bare W(110), C atom (bonded to H, 2 C and Ru; one of 4 alike) of intact adsorbed RuCp2, coverage 0.88 per nm² / RPBE ΔSCF on r2SCAN+rVV10 geometries (remark: not checked against measurements; partly dissociated, with a bond stretched by over 18%) / work-function-corrected C 1s BE shift (adsorbate-free surface Φ added) relative to C bonded to H, 2 C and Ru in gas-phase Ru(C5H5)2: -0.86 eV
gaseous Cr(CO)5(PH3), name: pentacarbonyl(phosphine)chromium / ωB97X-D3(BJ) / Hirshfeld atomic charge of Cr: 0.15 e / Hirshfeld q_min(CO ligand): -0.08 e / most positive stockholder (Hirshfeld) charge on a single carbon monoxide ligand: -0.06 e / phosphine Hirshfeld charge: 0.17 e
manganese as an impurity at the Σ = 11 (332) symmetrical tilt boundary about [1-10] in b.c.c. molybdenum, on Mo sites, solute coverage 4.3 atoms/nm² / LDA + Landauer transport (remark: the same calculation in r2SCAN missed its lab check on pure metals' clean boundaries; what a magnetic solute adds depends strongly on the functional; the functionals differ on the solute's moment; may not be converged; its magnetic state is unsure) / specific resistance, ↑ spin channel only: 1.57 fΩ m² / specific resistance of the spin-down channel: 1.57 fΩ m²
the aqueous conversion of [WO(H3SiO4)(OH)2(H2O)2] (distorted octahedral, doublet, ligand bound by 1 O, protonated at O ×3) to [WO(H3SiO4)(OH)2(H2O)] (trigonal bipyramidal, doublet, ligand bound by 1 O, protonated at O ×3), balanced by liquid water; ligand, in any protonation state: silicate / ωB97M-V/SMD//B3LYP-D4 with no outer waters (remark: not checked against measurements) / standard Gibbs energy change at 25 °C: -6.8 kJ mol⁻¹
rutile TiO2 in P42/mnm, Re on Ti's site, net spin 2 μB at charge +1 and 3 μB at charge 0, in a metastable form at charge +1 / r2SCAN meta-GGA (remark: depends on the cell's size; the host also self-traps holes; from an extrapolated curve; such barriers missed their lab check, and real ones can be far lower) / classical thermal barrier for hole capture from the 1D configuration-coordinate model, starting charge state 0: 0.54 eV
In-Ga-O in the amorphous phase (In:Ga at. ratio 1:2), In atom (bonded to 7 O; to 6 O without the defect; 3.79 Å from the defect) at an O vacancy holding one H (charge -1; as H on metal; the missing O was bonded to 1 In and 2 Ga; nearest metals Ga at 1.6 Å, In at 1.7 Å, Ga at 2.1 Å, Ga at 3.2 Å and Ga at 3.8 Å) / r2SCAN meta-GGA (remark: not checked against measurements; a learned potential made the glass; metals trap two of the electrons, and in HSE06 such forms are almost never as stable as charge +1; without the cell's charged background, about 0.2 eV higher per unit of positive charge; with the core hole its sign may differ) / In 1s BE shift (initial state only) vs. mean In BE of the defect-free film: 0.42 eV / initial-state In 1s core-level binding energy shift relative to the same atom in the defect-free structure: -0.15 eV
aqueous cleavage of the Si-O bond of Si(CH=CH2)(CH3)2-OSiH3 (a cluster model of a silylated oxide or low-k film) by H3PO4, 3 more waters included explicitly, 1 mol dm⁻³ etchant, proceeds directly with no adduct / r2SCAN-D4/SMD//B3LYP-D4 (remark: this method missed its lab check) / Gibbs free energy of the reactant complex relative to the separated reactants at 25 °C: 23.1 kJ mol⁻¹ / free energy of activation (ΔG‡) measured from the separate reactants for replacing one Si-O bond by a new Si-O bond with 3 hydrogen transfers at 25 °C: 95.6 kJ mol⁻¹ / Gibbs energy ΔG of the post-reactive complex relative to the reactants at infinite separation (25 °C): 11.6 kJ mol⁻¹
Ga-Zn-O in the amorphous phase (Ga:Zn at. ratio 5:1), Ga atom (bonded to 4 O; 3.62 Å from the defect) at an O vacancy (charge +2; the missing O was bonded to 3 Ga; nearest metals Ga at 2.0 Å, Ga at 2.1 Å, Ga at 2.7 Å, Ga at 2.9 Å and Ga at 3.3 Å) / HSE06 on r2SCAN geometries (remark: such values missed their lab check; a learned potential made the glass; includes a lasting rearrangement of the glass) / nuclear quadrupole coupling constant C_Q of ⁷¹Ga: 21.3 MHz
S/NbSi2(10-12) (Si-terminated surface), most favorable site, 1.0 S atoms nm⁻² / rev-vdW-DF2 / vertical position of S above the clean surface's outermost atoms: 0.53 Å / shortest d(S–Si): 2.20 Å / shortest d(S–Nb): 2.51 Å / partial charge on S from Bader analysis: -1.04 e
Al3Ir in P63/mmc, free-standing 0.64 nm thick (11-20) film, 3 atomic layers / PBEsol + non-self-consistent spin-orbit coupling on rescaled r2SCAN geometries / density of states at the Fermi level: 0.378 states/(eV atom)
GeH(CH2CH3)3 + Zn(C2H5)2 → Ge(CH2CH3)4 + ZnH(C2H5) (gas-phase ligand exchange) / transition-state theory with Eckart tunneling on PBE0-D3(BJ)//ωB97X-D3(BJ) (remark: not checked against measurements) / log₁₀[k_∞(100 °C)/(cm³ molec⁻¹ s⁻¹)]: -35.0 / log₁₀[k_∞(200 °C)/(cm³ molec⁻¹ s⁻¹)]: -31.0 / log₁₀[k_∞(300 °C)/(cm³ molec⁻¹ s⁻¹)]: -28.4 / log₁₀[k_∞(400 °C)/(cm³ molec⁻¹ s⁻¹)]: -26.5
interstitial F at the coincidence interface of C54 TiSi2(001) with N-terminated wurtzite AlN(000-1), one solute atom per 0.79 nm², matched at 4:9 surface cells, rotated by 0.1°, AlN strained by 2.5% and 1.9%, with a the shortest axis and c the longest / DFT (PBEsol) (remark: the same calculation in r2SCAN missed its lab check; an idealized interface, with no sites tried inside the AlN; the fracture surfaces are metastable; a lower, rearranged form on a fracture surface isn't counted; the conductor would break within itself first) / Rice-Wang ΔW_sep per solute, solute retained on the cleaved TiSi2 surface (< 0 embrittling): -2.07 eV